r²SCAN+rVV10 gives a SrSeS2(100) slab (space group P-42_1m) an ionization potential of 5.7 eV.
r2SCAN gives SrTaSO7 (space group P-1) a ρ of 4.99 g/cm³, a formation energy with respect to competing phases of 49 meV atom⁻¹ and a cohesive energy (E_coh) of 5.75 eV/atom.
r²SCAN+rVV10 gives NaHgSb (space group F-43m) a ρ of 7.23 g/cm³, a formation energy with respect to competing phases of 26 meV atom⁻¹, a cohesive energy (E_coh) of 1.87 eV/atom and a density of states at the Fermi energy of 0.05 per eV per atom.
r²SCAN+rVV10 predicts that Zn4InP5 (space group P-1) has a calculated direct band gap of 0.36 eV.
r2SCAN gives Cu3Zn3In (space group P21/m) a ρ of 8.21 g/cm³, a formation energy with respect to competing phases of 24 meV atom⁻¹, a cohesive energy (E_coh) of 2.73 eV/atom and a density of states at the Fermi energy of 0.25 per eV per atom.
AMSET (on r²SCAN's bands) predicts that MgZn2Se3 (space group Cc) has an electron mobility in the cell of 290.6 cm²/(V s) and a μ_p in the cell of 25.7 cm²/(V s).
r2SCAN gives RhPd2 (space group P-3m1) an E_form of 0.0 eV/atom.
r2SCAN gives Ba3Y8ZnO16 (space group P-4m2) a volume of 17 Å^3/atom.
r2SCAN predicts that Co2PdPtGe2 (space group P4mm) has a volume of 14 Å^3/atom.
r2SCAN gives Co4Ga (space group R-3m) a shear modulus μ of 86 GPa and a Young modulus of 223 GPa.
r²SCAN+rVV10 predicts that CaAlO(AsO4) (space group C2/c) has an E_form of -2.6 eV/atom.
r²SCAN+U predicts that CuFeO(AsO4) (space group Pnma) has a ρ of 4.81 g/cm³ and a formation energy with respect to competing phases of 10 meV atom⁻¹.
r²SCANh predicts that MgVO2 (space group C2/m) has a calculated energy band gap of 3.1 eV.
r²SCAN+rVV10 predicts that iron ditelluride (space group C2/m) has an E_form of -0.1 eV/atom. Experiment gives FeTe2 (Pnnm) a formation enthalpy of -17.2 kcal/mol (298 K).
r2SCAN gives Ba3CS (space group C2/m) (remark: the magnetic order is undecided) a maximum magnetic moment on an individual atom of 0.05 Bohr magnetons, a saturation magnetization of 0.04 T and an absolute spin polarisation at the Fermi level of 9 %.
r2SCAN predicts that Zr7CN8 (space group C2/m) has a volume of 14 Å^3/atom.